{"formula": "InGaZnO₄ (amorphous)", "case": "In atom (neighbours O at 2.05, 2.12, 2.14 and 2.22 Å; nearest metal Zn at 3.01 Å; 1.94 Å from the defect) with the most spin in its sphere at an O vacancy (charge +1; the missing O was bonded to 3 In; nearest metals In at 1.9 Å, In at 2.0 Å, In at 2.2 Å, Zn at 3.1 Å and In at 3.2 Å)", "xc": "LAK on r²SCAN geometries", "remark": "a learned potential made the glass; it may ionize in a larger cell; this form is never the stable one in HSE06", "integrated s spin density within the atom's PAW sphere [electrons]": 0.098, "n_p↑ − n_p↓ within the atomic PAW sphere [electrons]": 0.067, "d-orbital spin population in the atom's PAW sphere [electrons]": 0.007}